{"formula": "Zn2IrSr", "sg": "P63/mmc", "case": "gold-for-zinc substitution (Au_{Zn}), 1 in 16", "xc": "optPBE-vdW", "density of states within about 0.4 eV of the Fermi energy [states/eV per atom]": 0.501}
{"formula": "MoN", "sg": "Pm-3m", "xc": "LDA", "density of states within about 0.4 eV of the Fermi energy [states/eV per atom]": 0.377}
{"formula": "Sc2HfRu3", "sg": "P-3m1", "case": "neutral Ru vacancy (next to 4 Hf and 4 Sc), 36-atom cell", "xc": "PBEsol", "density of states within about 0.4 eV of the Fermi energy [states/eV per atom]": 0.655}
{"formula": "CoNi7Ge4", "sg": "Pm", "case": "neutral Ge vacancy (site 2 of 4), 24-atom cell", "xc": "r²SCAN+rVV10", "density of states within about 0.4 eV of the Fermi energy [states/eV per atom]": 0.696}
{"formula": "Au8Ni4Ca", "sg": "C2/m", "case": "platinum-for-gold substitution (Pt_{Au}) (14-fold site), 1 in 16", "xc": "HLE17", "density of states within about 0.4 eV of the Fermi energy [states/eV per atom]": 0.651}
{"formula": "AlZnMg", "sg": "P-62m", "xc": "PBEsol", "density of states within about 0.4 eV of the Fermi energy [states/eV per atom]": 0.346}
{"formula": "CaPdAg", "sg": "Imma", "xc": "r²SCAN", "density of states within about 0.4 eV of the Fermi energy [states/eV per atom]": 0.337, "polycrystalline shear modulus in the Voigt-Reuss-Hill approximation [GPa]": 33.09, "E_VRH [GPa]": 87.59, "Poisson's ratio (Hill)": 0.324, "longitudinal sound velocity vl (polycrystalline) [km s⁻¹]": 4.260, "S-wave velocity of the polycrystalline material [km s⁻¹]": 2.175}
{"formula": "Au5AgLa2Ca", "sg": "Amm2", "xc": "r²SCAN+D4+SOC", "density of states within about 0.4 eV of the Fermi energy [states/eV per atom]": 0.584}
{"formula": "MnCu2AgSe4", "sg": "I-42m", "case": "lead-for-manganese substitution (Pb_{Mn}), 1 in 4", "xc": "SOGGA11", "density of states within about 0.4 eV of the Fermi energy [states/eV per atom]": 0.680, "degree of spin polarisation around EF [%]": 16.65, "total spin magnetic moment of the cell [μ_B]": 7.414, "largest local magnetic moment (spin contribution) [μ_B]": 3.465}
{"formula": "Zn3PdBa4", "sg": "Pmm2", "case": "mercury-for-zinc substitution (Hg_{Zn}) (site 3 of 3), 1 in 12", "xc": "PBEsol", "density of states within about 0.4 eV of the Fermi energy [states/eV per atom]": 0.843}
{"formula": "L12 TiPt3", "sg": "Pm-3m", "case": "Sc substituting for Ti, 1 in 8", "xc": "HISS", "remark": "doubtful", "density of states within about 0.4 eV of the Fermi energy [states/eV per atom]": 0.201}
{"formula": "ZrVRh6", "sg": "P4/mmm", "case": "neutral Rh-on-V antisite, 32-atom cell", "xc": "PBEsol", "density of states within about 0.4 eV of the Fermi energy [states/eV per atom]": 0.874}
{"formula": "Cu6YGe2", "sg": "P4/mmm", "case": "gallium-for-germanium substitution (Ga_{Ge}), 1 in 8", "xc": "HSE06", "density of states within about 0.4 eV of the Fermi energy [states/eV per atom]": 0.257}
{"formula": "RuNb3", "sg": "P4/mmm", "case": "neutral ruthenium vacancy (V_{Ru}), 32-atom cell", "xc": "r²SCAN", "density of states within about 0.4 eV of the Fermi energy [states/eV per atom]": 0.674}
{"formula": "Al2Ti5C3 MAX phase", "case": "indium-for-aluminum substitution (In_{Al}), 16.7% In", "xc": "r²SCAN", "density of states within about 0.4 eV of the Fermi energy [states/eV per atom]": 0.327}
{"formula": "infinite-layer SrCuO2", "sg": "P4/mmm", "xc": "AM05", "density of states within about 0.4 eV of the Fermi energy [states/eV per atom]": 0.261}
{"formula": "FeCo2Ga", "sg": "Fm-3m", "case": "Sn substituting for Fe, 1 in 8", "xc": "r²SCAN", "density of states within about 0.4 eV of the Fermi energy [states/eV per atom]": 0.478, "degree of spin polarisation around EF [%]": -17.82, "total spin magnetic moment of the cell [μ_B]": 37.3, "largest local magnetic moment (spin contribution) [μ_B]": 2.997}
{"formula": "Mn4MoTi", "sg": "F-43m", "case": "copper-for-manganese substitution (Cu_{Mn}), 1 in 16", "xc": "optB86b-vdW", "density of states within about 0.4 eV of the Fermi energy [states/eV per atom]": 1.351}
{"formula": "RhPt4", "sg": "R-3m", "case": "Ir substituting for Pt (next to 12 Pt), 1 in 28", "xc": "r²SCAN+D3(BJ)-ATM", "density of states within about 0.4 eV of the Fermi energy [states/eV per atom]": 1.475}
{"formula": "NbTaZr2Te8", "sg": "P-3m1", "case": "antimony-for-tellurium substitution (Sb_{Te}) (site 1 of 4), 1 in 24", "xc": "vdW-DF-C09", "density of states within about 0.4 eV of the Fermi energy [states/eV per atom]": 0.519}
{"formula": "Sn3GaPt2Ca2", "sg": "Cm", "xc": "AM05", "density of states within about 0.4 eV of the Fermi energy [states/eV per atom]": 0.345}
{"formula": "Mo5Nb6Ge", "sg": "C2/m", "case": "neutral germanium on the molybdenum site (Ge_{Mo}) (site 2 of 3), 24-atom cell", "xc": "HSE06", "density of states within about 0.4 eV of the Fermi energy [states/eV per atom]": 0.433}
{"formula": "Mo2MgSi2", "sg": "P4/mbm", "case": "neutral oxygen at an interstitial site (O_{i}), 30-atom cell", "xc": "HSE06", "density of states within about 0.4 eV of the Fermi energy [states/eV per atom]": 0.167}
{"formula": "WLiF6", "sg": "Fm-3m", "case": "sodium-for-lithium substitution (Na_{Li}), 1 in 4", "xc": "HISS", "remark": "doubtful: the average over energy may be far from the value at the Fermi level itself, and can even change the other way", "density of states within about 0.4 eV of the Fermi energy [states/eV per atom]": 0.350}